HSE06-D3(BJ)//r2SCAN+rVV10 predicts that the reaction SnH4(g) + H* → SnH3* + H2(g) (exchange with a surface group; the two bonds swap partners) at a surface Si atom that is rebonded to a step on hydrogen-covered silicon (001)-2×1 surface containing rebonded SB steps (4.73 nm² cell) (remark: not checked against measurements; a lower path may exist) has an activation energy from the adsorbed state of 2.21 eV, a ΔE‡ measured from the infinitely separated reactants of 1.84 eV, a reverse barrier height with respect to the products in their adsorbed state of 2.48 eV and an overall barrier height, largest energy difference between any state and a later, higher one, counting desorption of 2.21 eV.
HSE06-D3(BJ)//r2SCAN+rVV10 gives the reaction O-SiMe3* + SiH2Cl2 → O-SiH2Cl* + SiMe3Cl (inhibitor's displacement; following O-H* + SiMe3(NMe2) → O-SiMe3* + HNMe2; the grafted Si is bonded to one O of the surface) on hydroxylated α-cristobalite SiO₂(101) with 4.9 single silanols per nm² (1.63 nm² cell) (remark: not checked against measurements) an activation energy from the adsorbed state of 2.27 eV, a ΔE‡ measured from the infinitely separated reactants of 1.75 eV and an overall barrier height, largest energy difference between any state and a later, higher one, counting desorption of 2.27 eV.